Within PBEsol ΔSCF on r²SCAN+rVV10 geometries, a surface Co atom (bonded to 9 Co, and to Al and Cl of the adsorbate; 0.1 Å above the adsorbate-free surface's top heavy atom) beside the adsorbed product of the step AlCl3 → AlCl2* + Cl* on bare Co(0001) (coverage 1.19 per nm²) (remark: its lab check passed, but had no case like this; the product may have lower forms; about the mean of a spin-split line) is found to have a Co 2p3/2 chemical shift referenced to the substrate's own Co 2p3/2 line of -0.23 eV.